First-principles data

| formula | case | theory | maximum Br-In-O angle [deg] |
|---|---|---|---|
| gaseous InBr3(thf) | name: tribromo(tetrahydrofuran)indium | ωB97X-D3(BJ) | 100 |